Compound	Symmetry	System	Functional	Result
SrLiAs	P63/mmc, No. 194	-	vdW-DF-C09	lowest zone-centre optic mode frequency (negative when imaginary) 74.62 cm^-1
CuAgSn6	R-3, No. 148	-	PBEsol	lowest zone-centre optic mode frequency (negative when imaginary) 26.62 cm^-1
AlNbO4	P21212, No. 18	under biaxial strain of +1% in the (100) plane	PBEsol	lowest zone-centre optic mode frequency (negative when imaginary) 129.4 cm^-1; mean electronic dielectric constant ε_∞ 5.529; direction-averaged n(0) 2.351
Pb2FeBiO6	Fm-3m, No. 225	-	MACE-MPA-0 (machine-learned potential)	lowest zone-centre optic mode frequency (negative when imaginary) -189.5 cm^-1
FePd2Rh	I-4m2, No. 119	-	PBEsol	lowest zone-centre optic mode frequency (negative when imaginary) 137.7 cm^-1
Ni9AuBi2	P4/mmm, No. 123	-	SevenNet-l3i5 (machine-learned potential)	lowest zone-centre optic mode frequency (negative when imaginary) 57.00 cm^-1
K2NiCoH6	P-3m1, No. 164	-	PBEsol	lowest zone-centre optic mode frequency (negative when imaginary) 66.33 cm^-1
C4H12F4O2Se2Sn2	P-1, No. 2	at 8 GPa	rVV10	lowest zone-centre optic mode frequency (negative when imaginary) 74.76 cm^-1
PtAg7	Fm-3m, No. 225	-	MACE-MPA-0 (machine-learned potential)	lowest zone-centre optic mode frequency (negative when imaginary) 66.76 cm^-1
Cd4BeS5	I-4m2, No. 119	-	PBEsol	lowest zone-centre optic mode frequency (negative when imaginary) 38.41 cm^-1
C6H2B2Cl2O4	P-1	-	HSE06+D3(BJ)	lowest zone-centre optic mode frequency (negative when imaginary) 44.90 cm^-1
C10H4F3NO2S	P21/c	-	rVV10	lowest zone-centre optic mode frequency (negative when imaginary) 16.41 cm^-1
V3Nb2	R-3m, No. 166	-	SevenNet-l3i5 (machine-learned potential)	lowest zone-centre optic mode frequency (negative when imaginary) 89.82 cm^-1
LiOsCl6	R-3	-	SevenNet-0 (machine-learned potential)	lowest zone-centre optic mode frequency (negative when imaginary) 42.51 cm^-1
VNi7	I4/mmm, No. 139	-	SevenNet-l3i5 (machine-learned potential)	lowest zone-centre optic mode frequency (negative when imaginary) 140.4 cm^-1
Ag6Si	P4/mmm, No. 123	-	AM05	lowest zone-centre optic mode frequency (negative when imaginary) 82.82 cm^-1